Computed values

When TaN (ε, hexagonal B35) is measured, the band gap is 0 eV (a metal, no gap). With r²SCAN+SOC, we obtain for θ-TaN (space group P-6m2) a calculated bandgap energy of 0.00 eV.